[rev-vdW-DF2] CoH(PF3)3 adsorbed on the (100) face of CoSi terminated by both cobalt and silicon and already bearing 15.4 silicon adatoms per square nanometer, 1.56 nm² surface supercell (remark: the layer is metastable): closest Co(ads)–Si(surf) contact = 2.36 Å, longest Co-P bond length in the adsorbate = 2.10 Å, intramolecular F–P bond length of the adsorbed species = 1.58 Å, intramolecular Co–H bond length of the adsorbed species = 1.55 Å